Computed values

| Crystal | Case | Method | Remark | Result |
|---|---|---|---|---|
| clean ZrN(100) surface after uptake of 9.5 S atoms/nm² | reaction H2S(g) → S(surface) + H2(g), 0.84 nm² surface cell | RPBE//r2SCAN+rVV10 | not checked against measurements; a rebuilt layer, which a real surface needn't reach; the slab may be too thin | average reaction energy from zero to this coverage -0.95 eV |
| AlN(10-10), with one NH2 on each top Al and one H on each top N, after replacing 2.2 NH2 per nm² by Br | reaction NH2(surface) + HBr(g) → Br(surface) + NH3(g), 0.93 nm² cell | RPBE//r2SCAN+rVV10 | not checked against measurements | average reaction energy from zero to this coverage -0.83 eV; ΔE_r averaged over the coverage interval starting at 1.1 nm⁻² and ending at this coverage -0.81 eV |
| Ge(100)-(2×1), with one OH and one H on each dimer, and every OH on the same side of the row, after replacing 0.8 OH per nm² by F | reaction OH(surface) + HF(g) → F(surface) + H2O(g), 1.28 nm² cell | rev-vdW-DF2//r2SCAN+rVV10 | r2SCAN+rVV10 missed its lab check on metals | average reaction energy from zero to this coverage -0.28 eV |
| initially clean Si(111)-(2×2) adatom–rest-atom surface after adsorption of 3.9 Br atoms per nm² | reaction 1/2 Br2(g) → Br(surface), 1.53 nm² surface cell | rev-vdW-DF2//r2SCAN+rVV10 | r2SCAN+rVV10 missed its lab check on metals | average reaction energy from zero to this coverage -2.21 eV; ΔE_r averaged over the coverage interval starting at 2.6 nm⁻² and ending at this coverage -2.21 eV |
| β-Si3N4(0001) with 6.0 F and 6.0 NH per nm², after replacing 2.0 N per nm² by 3 F each | reaction N(surface) + 3 HF(g) → 3 F(surface) + NH3(g), 1.50 nm² cell | RPBE//r2SCAN+rVV10 | not checked against measurements; a rebuilt layer, which a real surface needn't reach | ΔE_r averaged over the coverage interval starting at 1.3 nm⁻² and ending at this coverage -2.09 eV |
| Mo(211) + 8.3 Br/nm² (adsorbed on the bare surface) | reaction 1/2 Br2(g) → Br(surface), 0.97 nm² surface cell | rev-vdW-DF2//r2SCAN+rVV10 | r2SCAN+rVV10 missed its lab check; r2SCAN+rVV10's magnetism here may be an artefact | average reaction energy from zero to this coverage -2.65 eV; ΔE_r averaged over the coverage interval starting at 6.2 nm⁻² and ending at this coverage -2.20 eV |
| 4H-SiC(0001) (top Si atoms each bonded to one H) after replacing 1.0 H/nm² with Br | reaction H(surface) + 1/2 Br2(g) → Br(surface) + 1/2 H2(g), 0.98 nm² surface cell | r2SCAN+rVV10 | this method missed its lab check on metals; on the hexagonally stacked one of this polytype's two terraces | average reaction energy from zero to this coverage -1.48 eV |
| initially bare amorphous Al2O3, after replacing 2.7 O per nm² by S | reaction O(surface) + 1/2 S2(g) → S(surface) + 1/2 O2(g), 1.11 nm² cell | rev-vdW-DF2//r2SCAN+rVV10 | not checked against measurements; a rebuilt layer, which a real surface needn't reach; one patch of a glass that a learned potential made | average reaction energy from zero to this coverage 1.92 eV |